## otherwise Cl-passivated Si(001)-(2 × 1) surface, reaction SbH3(g) → SbH2* + H* (dissociative adsorption) at the two atoms of one dimer (bare Si and bare Si), 2.36 nm² surface cell
r2SCAN+rVV10 results
remark: its k-points omit Γ, so the gap may be too wide
computed pre-reaction bandgap of the thin slab with surface states included: 1.16 eV
computed thin-slab band gap including surface states at the transition state: 1.41 eV
computed thin-slab E_g including surface states in the adsorbed-product state: 1.84 eV

## α-cristobalite SiO2(101) with 4.9 single silanols per nm², etch step (*O)3SiH + HF(g) → (*O)2SiHF + *OH (HF breaking the Si-O back bond), 1.63 nm² cell
HSE06-D3(BJ)//r2SCAN+rVV10 results
computed pre-reaction bandgap of the thin slab with surface states: 7.72 eV
E_HOMO (slab, before reaction, vs. vacuum): -9.00 eV
E_LUMO − E_vac of the slab before reaction: -1.27 eV
computed band gap of the thin slab at the transition state, including surface states: 7.33 eV
computed E_g of the thin slab with adsorbed products, surface states included: 7.51 eV

## β-Si3N4(0001) with 6.0 Cl and 6.0 NH per nm², etch step (*N)2(*NH)SiCl + HF(g) → (*N)2(*NH)SiF + HCl(g) (HF replacing Cl), 1.50 nm² cell
HSE06-D3(BJ)//r2SCAN+rVV10 results
remark: one edge is a state of the slab's back
computed pre-reaction bandgap of the thin slab with surface states: 4.97 eV
E_HOMO (slab, before reaction, vs. vacuum): -7.06 eV
E_LUMO − E_vac of the slab before reaction: -2.09 eV
computed band gap of the thin slab at the transition state, including surface states: 4.11 eV
computed E_LUMO − E_HOMO of the reacted thin slab (surface states counted, any gas product removed): 4.97 eV
slab HOMO energy vs. vacuum after reaction, with any gas-phase product removed: -7.06 eV